Computed values

DFT (r2SCAN) predicts that Ni<sub>2</sub>CuIn<sub>6</sub> (I4/mmm) has a ΔE<sub>f</sub> of -0.15 eV per atom. DFT (PBEsol) predicts that Zr5Al4 (P63/mcm) has a mass per unit volume of 5.38 g/cm3, a decomposition energy ΔE<sub>d</sub> (compound minus competing phases) of 52 meV atom⁻¹ and a N(E<sub>F</sub>) of 0.73 per eV per atom. DFT (r2SCAN) predicts that PdGa5Al3O14 (Cm) has a ΔE<sub>f</sub> of -2.26 eV per atom. DFT (r2SCAN) predicts that RuOF<sub>2</sub> (C2/c) has a mean atomic volume of 12.4 Å³ per atom. r2SCANh predicts that Ca4TiN4 (P-1) has a computed smallest direct band-gap energy E<sub>g</sub>,dir of 2.67 eV, a mass per unit volume of 3.12 g/cm3 and a decomposition energy ΔE<sub>d</sub> (compound minus competing phases) of -52 meV atom⁻¹. DFT (r2SCAN) predicts that BaNb<sub>8</sub>O<sub>14</sub> (Pbam) has a magnetic moment of 0.00 Bohr magnetons per atom. DFT (PBEsol) predicts that Sr2MnTiO6 (P4/mmm) has a maximum atomic magnetic moment μ<sub>max</sub> of 2.22 Bohr magnetons, a net magnetization of 0.00 T and an energy change from FM to the most stable non-FM ordering of -112 meV per magnetic atom. DFT (LDA) predicts that SrZnSi (P6<sub>3</sub>/mmc) has a mass per unit volume of 4.48 g/cm3, a decomposition energy ΔE<sub>d</sub> (compound minus competing phases) of 10 meV atom⁻¹ and a N(E<sub>F</sub>) of 0.33 per eV per atom. Experimentally, SrZnSi (Ni2In type, P63/mmc) has a density of 4.13 g/cm³ (direct density measurement).